{"compound": "β-trisilicon tetranitride", "system": "nitrogen-site carbon, C at the 2c N site on the threefold axis, relaxed off-centre, charge +1, free-carrier scattering excluded, defect density 1×10²⁰ cm⁻³, isotropic average", "method": "PBEsol (partly with r²SCAN force constants) + T-matrix and Boltzmann transport", "remark": "the same calculation in r2SCAN missed its lab check on dopants that give free carriers; the defect's scattering is probably a little low; this method makes the pure crystal's conductivity far too high", "lattice thermal conductivity at 300 K with a boundary scattering length of 20 nm [W/(m K)]": 18.6, "lattice thermal conductivity at 300 K with a boundary scattering length of 100 nm [W/(m K)]": 40.2, "lattice thermal conductivity at 300 K with a boundary scattering length of 1000 nm [W/(m K)]": 77.6}
{"compound": "hexagonal indium(III) nitride", "system": "indium-site molybdenum, charge state +3, free-carrier scattering neglected, defect concentration 1 × 10²⁰ cm⁻³, directionally averaged", "method": "PBEsol (partly with r²SCAN force constants) + T-matrix and Boltzmann transport", "remark": "the same calculation in r2SCAN missed its lab check on dopants that give free carriers; the change in the bonds probably reaches beyond the atoms calculated; from a small supercell, whose images affect the defect strongly; the host's gap nearly or wholly closes in this functional", "lattice thermal conductivity κL at 300 K in the mass-only approximation for defect scattering [W/(m K)]": 104}